- amorphous In-Zn oxide (In:Zn = 1:2), O atom (bonded to 4 Zn at 1.93 to 2.03 Å), defect-free, quenched sample 6: LAK on r2SCAN geometries (remark: such values missed their lab check; a learned potential made the glass; the sign means little, as η is near 1) nuclear quadrupole coupling constant C_Q of ¹⁷O 1.71 MHz
- amorphous Ga-Zn oxide (Ga:Zn = 1:5), O atom (bonded to 1 Ga and 2 Zn; 3.58 Å from the defect) at an O vacancy holding one H (charge +1; as H on metal; the missing O was bonded to 1 Ga and 2 Zn; nearest metals Zn at 1.7 Å, Zn at 1.8 Å, Ga at 2.9 Å, Zn at 3.0 Å and Zn at 3.5 Å): HSE06 on r2SCAN geometries (remark: such values missed their lab check; a learned potential made the glass) nuclear quadrupole coupling constant C_Q of ¹⁷O 4.93 MHz
- amorphous In-Ga-Zn oxide (In:Ga:Zn = 1:2:1), O atom (neighbours Ga at 1.91 Å (which has 5 O), Ga at 1.97 Å (5 O), Ga at 1.97 Å (6 O); 2.43 Å from the defect) at interstitial H (charge -1; as H on metal; nearest metals Zn at 1.6 Å, Ga at 1.8 Å, Ga at 2.6 Å, Ga at 3.2 Å and In at 3.2 Å): LAK on r2SCAN geometries (remark: such values missed their lab check; a learned potential made the glass; usually not the lowest form at this charge; includes a lasting rearrangement of the glass) nuclear quadrupole coupling constant C_Q of ¹⁷O 4.30 MHz, quadrupole asymmetry parameter η 0.26
- amorphous In-Ga-Zn oxide (In:Ga:Zn = 2:1:2), O atom (bonded to 1 In, 2 Ga and 1 Zn; 2.57 Å from the defect) at an O vacancy holding two H (charge +2; as one H on metal and a hydroxyl; the missing O was bonded to 2 In and 1 Zn; nearest metals In at 1.8 Å, Zn at 2.5 Å, Zn at 2.7 Å, In at 2.8 Å and Zn at 3.2 Å): HSE06 on r2SCAN geometries (remark: such values missed their lab check; a learned potential made the glass; the structure isn't a minimum in HSE06; includes a lasting rearrangement of the glass) nuclear quadrupole coupling constant C_Q of ¹⁷O 1.99 MHz
- amorphous indium gallium zinc oxide with an atomic ratio of In:Ga:Zn = 2:1:1, O atom (bonded to 3 In; 2.93 Å from the defect) at an O vacancy with one H 2.6 Å away (charge -1; as H on metal; the missing O was bonded to 3 In; the metals nearest to the vacant site are In at 1.7 Å, In at 1.8 Å, In at 2.3 Å, In at 3.1 Å and Ga at 3.4 Å): r2SCAN (remark: such values missed their lab check; a learned potential made the glass; it may ionize in a larger cell; metals trap two of the electrons, and in HSE06 such forms are almost never as stable as charge +1) nuclear quadrupole coupling constant C_Q of ¹⁷O 4.14 MHz, quadrupole asymmetry parameter η 0.33
- amorphous Ga-Zn mixed oxide with a molar Ga-to-Zn ratio of 2:1, O atom (bonded to 2 Ga and 1 Zn; 3.64 Å from the defect) at an O vacancy (charge +2; the missing O was bonded to 2 Ga and 1 Zn; nearest metals Ga at 2.0 Å, Ga at 2.4 Å, Zn at 2.9 Å, Ga at 3.0 Å and Zn at 3.7 Å): r2SCAN (remark: such values missed their lab check; a learned potential made the glass; includes a lasting rearrangement of the glass) nuclear quadrupole coupling constant C_Q of ¹⁷O 3.21 MHz, quadrupole asymmetry parameter η 0.81
- amorphous In-Zn mixed oxide with a molar In-to-Zn ratio of 1:3, O atom (bonded to 1 In and 3 Zn; 3.24 Å from the defect) at an O vacancy with one H 3.0 Å away (charge -1; as H on metal; the missing O was bonded to 1 In and 3 Zn; the metals nearest to the vacant site are Zn at 1.4 Å, Zn at 1.5 Å, In at 2.1 Å, Zn at 2.5 Å and Zn at 3.2 Å): HSE06 on r2SCAN geometries (remark: such values missed their lab check; a learned potential made the glass; it may ionize in a larger cell; metals trap two of the electrons, and in HSE06 such forms are almost never as stable as charge +1) nuclear quadrupole coupling constant C_Q of ¹⁷O 3.72 MHz
- amorphous Ga-Zn mixed oxide with a molar Ga-to-Zn ratio of 1:1, O atom (bonded to 2 Ga and 2 Zn; 3.46 Å from the defect) at an O vacancy holding one H (charge -1; as H on metal; the missing O was bonded to 2 Ga and 2 Zn; nearest metals Ga at 1.7 Å, Zn at 2.1 Å, Ga at 2.3 Å, Zn at 2.4 Å and Zn at 2.8 Å): LAK on r2SCAN geometries (remark: such values missed their lab check; a learned potential made the glass; it may ionize in a larger cell; metals trap two of the electrons) nuclear quadrupole coupling constant C_Q of ¹⁷O -2.96 MHz